Computed values

[BEEF-vdW] monoclinic ordered Mg0.25Hg0.75Se (Pc), +1% axial strain in the [001] direction: volume = 30.7 Å³/atom
[MS0] Fe9O10 (P-1) (remark: not the ground state): net magnetic moment = 2.00 μB/atom
[PET-OMat-S (machine-learned potential)] tetragonal Pt3Ni5 (I-4m2): volume = 12.7 Å³/atom
[PET-OMAD-S (machine-learned potential)] TaW3Si8 (C2/m), +3.6% shear strain between [001] and [010]: energy relative to the unstrained cell = 8.489 meV/atom, shear stress = 5.514 GPa
[DFT-HSE06] monoclinic ordered InAs0.125P0.375Sb0.5 (C2): theoretical smallest direct gap = 0.593 eV
[DFT-PBEsol] α-Zn3P2 (P4_2/nmc), +2.4% axial strain in the [001] direction (remark: doubtful: the gap is so narrow that the bands may be inverted): hole mass (harmonic mean over directions) = 0.194 m_e
[DFT-PBEsol] trigonal TaMoCo8Al2 (P3m1): elastic constant C13 = 152.2 GPa, elastic constant C33 = 406.6 GPa, elastic constant C44 = 64.80 GPa, largest spin moment on one atom = 0.737 μB, Poisson's ratio (Hill average) = 0.327, longitudinal speed of sound in a polycrystal = 6.220 km/s
[GW (G₀W₀@PBEsol)] monoclinic GaSeBr7 (Pc), uniaxial ε_[100] = +2%, ε⊥ = 0: theoretical smallest direct gap = 3.848 eV